r2SCAN meta-GGA run on NdW2O7 (I4/mmm, No. 139) finished: formation energy = -2.63 eV per atom
r²SCAN+rVV10 run on Zn2AlAsO6 (P-31m) finished: formation energy = -1.82 eV per atom
r2SCAN meta-GGA run on Mg4Hf3VN8 (R-3m) finished: formation energy = -1.50 eV per atom
r²SCAN+rVV10 run on PtGa2SiS6 (R-3m, No. 166) finished: formation energy = -0.50 eV per atom
r2SCAN meta-GGA run on CsBiMoSe5 (P1, No. 1) finished: formation energy = -0.70 eV per atom
r²SCANh run on NaLiMg2P2 (F-43m, No. 216) finished: formation energy = -0.79 eV per atom
r2SCAN meta-GGA run on KYGe2 (Cmcm, No. 63), no spin finished: formation energy = -0.59 eV per atom
r²SCAN+U run on K2Mn7Fe4O20(OH)2 (Cm) finished: formation energy = -1.78 eV per atom
r²SCAN+rVV10 run on CdZn2BAs4 (I-42m, No. 121) finished: formation energy = 0.03 eV per atom
r2SCAN meta-GGA run on Ba2Sn2Te (I4/mmm) finished: formation energy = -1.13 eV per atom
r2SCAN meta-GGA run on Cu4MgO3 (Pm, No. 6) finished: formation energy = -1.03 eV per atom
r2SCAN meta-GGA run on WMo2N (C2/m) finished: formation energy = -0.18 eV per atom
r2SCAN meta-GGA run on CsAgF6 (P42/mcm, No. 132) finished: formation energy = -1.51 eV per atom
r2SCAN meta-GGA run on Ti4Mo (Fmmm, No. 69) finished: formation energy = 0.04 eV per atom
r2SCAN meta-GGA run on K2Ba2GaGe2 (Cmcm, No. 63) finished: formation energy = -0.39 eV per atom
r2SCAN meta-GGA run on PbHf2O2 (I4/mmm, No. 139) finished: formation energy = -2.20 eV per atom